Computed values

With PBE, we obtain for the Ta3Ge5Si (001) surface in C2 (d_slab = 20.3 Å) a γ_surf of 1.7 J/m².